Simulation summary

r²SCAN predicts that GdPtGa2 (Cmcm) has a formation energy of -0.97 eV/atom.

r2SCAN+rVV10 predicts that MoHfO4 (Cmmm) has a density of 7.84 g/cm³, an energy above competing phases of 138 meV/atom and a cohesive energy of 6.89 eV/atom.

r2SCAN+rVV10 predicts that Gd2NBr2 (P-3m1) has a formation energy of -1.94 eV/atom.

r2SCAN+rVV10 gives TaCeSr2O6 (C2/m) a bulk modulus of 141 GPa.

r2SCAN, with faces that a learned potential relaxed and DFT didn't predicts that W2B (I4/mcm) has a formation energy of a 5 nm particle, from slabs that a learned potential relaxed and DFT didn't of 0.096 eV per atom.

r2SCAN+rVV10 gives ErNd5S8 (I-4) a volume of 21.9 Å³/atom.

r²SCAN gives the (001) surface of Ta5B2P (I4/mcm) an adsorption energy of H by r2SCAN of -1.27 eV.

r²SCAN predicts that MnSb2O4 (P42/mbc) has a formation energy of -1.58 eV/atom.

r2SCAN+U gives MoYF6 (R-3) a bulk modulus of 6 GPa.

r²SCAN gives a (110)-oriented surface of Sn4Rh4Ca3 (I-43m) a surface energy of 1.13 J/m2.

DD-RSH-CAM with spin-orbit coupling gives HgMg2Se3 (Cc) a theoretical band gap of 2.71 eV.

HSE06 gives 10H-ZnS (P63mc) a theoretical band gap of 3.29 eV. When ZnS (β, F-43m) is measured, the band gap is 3.54 eV (300 K).

the study of a defect (r2SCAN+rVV10, against HSE06's band edges) predicts that Al in an interstitial position in Zn2MgTe3 (Cc) has a defect's formation energy in mid-gap, under the growth that favours it of 2.43 eV and an interstitial's formation energy in mid-gap, from its element of 2.43 eV.

r²SCAN gives Mn6TiGe6 (P6/mmm) a bulk modulus of 142 GPa.

r²SCAN predicts that Ruddlesden–Popper Ti2Sr3O7 (I4/mmm) (non-spin-polarized) has a formation energy of -3.40 eV/atom.

r²SCAN gives a (110)-oriented surface of ZnIrTi6 (Pm-3) a surface energy of 2.10 J/m2.

PBEsol gives InCo2Y6 (Immm) a bulk modulus of 61 GPa.

r²SCAN gives ReTeSe (P-1) a density of 8.80 g/cm³ and a cohesive energy of 4.42 eV/atom.

r²SCAN gives Pt7Ir (Fm-3m) a volume of 15.1 Å³/atom.

r²SCAN predicts that NiY2BaO5 (Immm) has a largest atomic moment of 1.54 μB, a magnetisation of 0.00 T and a lead of parallel spins over the best other order of -87 meV per magnetic atom.

r²SCAN gives a (010)-oriented surface of CoMgGe2 (Cmcm) (non-spin-polarized) a work function of 3.66 eV.

DD-RSH-CAM with spin-orbit coupling gives CdZnTe2 (I-42d) a theoretical band gap of 2.01 eV.

r²SCAN gives In5RhGd (P4/mmm) a net magnetic moment of 0.00 μB/atom.

r2SCAN+rVV10 predicts that Nb3CaO6 (Immm) has a volume of 12.1 Å³/atom.